{"compound": "ZnRuO4", "space_group": "P2/c", "method": "r2SCAN", "vibrational Helmholtz energy A_vib at 50 K [meV atom⁻¹]": 67, "vibrational Helmholtz energy A_vib at 100 K [meV atom⁻¹]": 66, "vibrational Helmholtz energy A_vib at 200 K [meV atom⁻¹]": 57, "vibrational Helmholtz energy A_vib at 298 K [meV atom⁻¹]": 42, "vibrational Helmholtz energy A_vib at 600 K [meV atom⁻¹]": -43, "vibrational Helmholtz energy A_vib at 1000 K [meV atom⁻¹]": -210}
{"compound": "RbTmS2", "space_group": "R-3m", "method": "r2SCAN and r2SCAN+rVV10", "high-frequency dielectric constant": 4.48, "ionic permittivity": 6.18, "optical refractive index": 2.12, "birefringence Δn": 0.200, "normal-incidence reflectivity from ε∞": 0.128, "electronic polarisability [Å³ per formula unit]": 13.4}
{"compound": "chalcopyrite CuAlSe2", "space_group": "I-42d", "system": "at 300 K", "method": "r2SCAN", "third-order anharmonic force in classically sampled thermal configurations as a percent of the harmonic force": 20, "four-phonon scattering as a percentage of all scattering of heat-carrying phonons": 15, "coherences' conductivity κC as a percentage of total lattice thermal conductivity": 2}
{"compound": "Ba4In2Se2S5", "space_group": "P4/mbm", "system": "at T = 300 K", "method": "r2SCAN+rVV10", "a-axis phonon thermal conductivity κph [W/m·K]": 1.4, "κ_lat (b axis) [W/m·K]": 1.4, "κL along c [W/m·K]": 1.4}
{"compound": "KGdS2", "space_group": "R-3m", "system": "at T = 300 K", "method": "r2SCAN+rVV10", "median speed of heat-carrying phonons along the lowest-κ direction [km/s]": 1.6, "κ-weighted median phonon lifetime for transport along the least conductive direction [ps]": 30}
{"compound": "PtSnF6", "space_group": "C2/m", "system": "at 300 K", "method": "r2SCAN+rVV10", "median phonon mean free path for heat conduction [nm]": 9.4, "median group velocity of heat-carrying phonons [km/s]": 2.0, "median relaxation time τ of the heat carriers [ps]": 4.4}
{"compound": "AlVO3", "space_group": "P21/m", "system": "at T = 600 K", "method": "r2SCAN+U", "κ_lat [W/m·K]": 11, "κL (isotopically pure) [W/m·K]": 11, "lattice thermal conductivity at a grain size of 100 nm [W/m·K]": 8.2, "phononic thermal diffusivity [mm²/s]": 3.3, "CV per unit volume [MJ/(m³ K)]": 3.44, "anharmonic phonon line width in % of frequency (heat-capacity-weighted average)": 2.5}
{"compound": "Zr2N", "space_group": "I41/amd", "method": "r2SCAN", "energy below which phonons contribute half of the electrical resistivity at 77 K [meV]": 15}
{"compound": "HgCd4Te5", "space_group": "R3m", "method": "r2SCAN+rVV10 and r2SCAN", "frequency ω of the strongest infrared-active mode [cm-1]": 141, "infrared intensity IIR of the strongest IR-active phonon [km/mol]": 505, "total integrated IR intensity [km/mol]": 1288, "max. polar LO freq. [cm-1]": 164}
{"compound": "NdCoAl4", "space_group": "Pmma", "method": "r2SCAN", "λep": 0.26, "share of the total EPC constant due to the three lowest-frequency phonon branches [%]": 23, "superconducting Tc without 4f moments [K]": 0.00, "Tc (anisotropic gap, no 4f moments) [K]": 0.00, "phonon-enhanced Sommerfeld coefficient [mJ/(K² mol of formula units)]": 4.2, "N(EF) for both spins [per eV per atom]": 0.24}
{"compound": "As2SO6", "space_group": "P21212", "system": "electrons", "method": "HSE06 + spin-orbit coupling", "thermopower at room temperature for a doping level of 1e+18 cm⁻³ [uV/K]": -631, "thermopower at room temperature for a doping level of 1e+19 cm⁻³ [uV/K]": -435, "thermopower at room temperature for a doping level of 1e+20 cm⁻³ [uV/K]": -251, "thermopower at room temperature for a doping level of 1e+21 cm⁻³ [uV/K]": -106}
{"compound": "AgBi2O4", "space_group": "P4/ncc", "system": "at T = 300 K", "method": "r2SCAN", "upper cut-off frequency enclosing 50% of the integrated spectral thermal conductivity κ(ω) [cm-1]": 32, "upper cut-off frequency enclosing 90% of the integrated spectral thermal conductivity κ(ω) [cm-1]": 129}
{"compound": "RbKS", "space_group": "Pnma", "system": "mobile electrons", "method": "r2SCAN + spin-orbit coupling", "thermopower at 600 K for a doping level of 1e+18 cm⁻³ [uV/K]": -439, "thermopower at 600 K for a doping level of 1e+19 cm⁻³ [uV/K]": -246, "thermopower at 600 K for a doping level of 1e+20 cm⁻³ [uV/K]": -88}
{"compound": "SrCu2O2", "space_group": "I41/amd", "method": "r2SCAN", "phonon cut-off frequency ν_max [cm-1]": 653, "maximum ωLO(Γ) [cm-1]": 653, "phonon band center [cm-1]": 250, "Debye temperature θD from the average phonon frequency [K]": 479, "maximum phonon gap [cm-1]": 223, "E_ZPE [meV atom⁻¹]": 46.4}
{"compound": "barium thiosilicate", "space_group": "P21/m", "system": "hole transport", "method": "HSE06 + spin-orbit coupling", "maximum power factor per unit relaxation time (PF/τ) at room temperature [×10¹⁰ W/(m K² s)]": 16, "maximum power factor per unit relaxation time (PF/τ) at 600 K [×10¹⁰ W/(m K² s)]": 29, "maximum power factor per unit relaxation time (PF/τ) at 900 K [×10¹⁰ W/(m K² s)]": 39}
{"compound": "Fe2VO3(PO4)", "space_group": "Cm", "method": "r2SCAN+U and HSE06", "remark": "has imaginary modes", "high-frequency dielectric constant": 4.24, "optical refractive index": 2.06, "birefringence Δn": 0.157, "normal-incidence reflectivity from ε∞": 0.120, "electronic polarisability [Å³ per formula unit]": 15.8, "max. polar LO freq. [cm-1]": 1142}